Simulation summary

β-ZrF4(100) plus one ZrF4 formula unit, reaction Zr* + 4 F* + CO(g) → ZrF4(CO)(g) at the added Zr atom (originally bonded to 6 F), lateral cell area of 1.54 nm²; HSE06-D3(BJ)//r2SCAN+rVV10 (remark: not checked against measurements); overall ΔE per removed atom: 1.34 eV